Simulation summary

LaYScAlO6 [No. 146] by SevenNet-l3i5+D3(BJ) (machine-learned potential) -> GH 65.69 GPa, E_Hill 171.7 GPa, elastic modulus C11 280.4 GPa, elastic modulus C12 115.7 GPa, elastic modulus C13 85.52 GPa, elastic modulus C33 219.1 GPa
ZnInAsSe [No. 160] by PET-MAD-S 1.6+D3(BJ) (machine-learned potential) -> GH 25.22 GPa, E_Hill 66.03 GPa, elastic modulus C11 95.70 GPa, elastic modulus C12 40.45 GPa, elastic modulus C13 34.98 GPa, elastic modulus C33 106.2 GPa
Ag4Zn2Ga5 [C2/m] by PET-OMAD-S (machine-learned potential) -> GH 19.02 GPa, E_Hill 52.95 GPa, Poisson's ratio (Voigt–Reuss–Hill average) 0.392, longitudinal sound velocity vl (polycrystalline) 3.560 km/s, vt (polycrystal) 1.499 km/s, ΘD (elastic) 199.2 K
CrMoPt2Ni12 [No. 65] by SevenNet-l3i5 (machine-learned potential) -> GH 65.74 GPa, E_Hill 179.0 GPa, max. Γ phonon freq. (computed cell) 268.4 cm-1, ΔH_mix relative to CrPtNi6 (Fmmm) and MoPtNi6 (Fmmm) -4.084 meV/atom, Poisson's ratio (Voigt–Reuss–Hill average) 0.361, longitudinal sound velocity vl (polycrystalline) 5.240 km/s
Ta2NbMo3Co15Pt3 [No. 1] by PET-OMat-S (machine-learned potential) -> GH 118.5 GPa, E_Hill 303.4 GPa, max. Γ phonon freq. (computed cell) 279.3 cm-1, ΔH_mix relative to TaMoCo5Pt (P1) and NbMoCo5Pt (P1) 0.169 meV/atom, Poisson's ratio (Voigt–Reuss–Hill average) 0.280, longitudinal sound velocity vl (polycrystalline) 5.625 km/s
ordered Sn0.5Ge0.25Si0.25 [No. 11] by SevenNet-0+D3(BJ) (machine-learned potential) -> GH 12.34 GPa, E_Hill 34.22 GPa, Poisson's ratio (Voigt–Reuss–Hill average) 0.386, Vickers hardness (empirical model) 1.864 GPa, longitudinal sound velocity vl (polycrystalline) 3.629 km/s, vt (polycrystal) 1.563 km/s
Y3Sc2AlN6 [C2/m] by PET-OMat-S (machine-learned potential) -> GH 109.3 GPa, E_Hill 269.7 GPa, Poisson's ratio (Voigt–Reuss–Hill average) 0.234, longitudinal sound velocity vl (polycrystalline) 7.851 km/s, vt (polycrystal) 4.626 km/s, ΘD (elastic) 654.6 K
Cs2KCr3Te6 [C2/m] by PBEsol -> GH 20.94 GPa, E_Hill 52.80 GPa, maximum local spin moment 3.076 Bohr magnetons, ΔH_mix relative to CsCrTe2 (R-3m) and KCrTe2 (R-3m) 6.902 meV/atom, Poisson's ratio (Voigt–Reuss–Hill average) 0.261, longitudinal sound velocity vl (polycrystalline) 3.399 km/s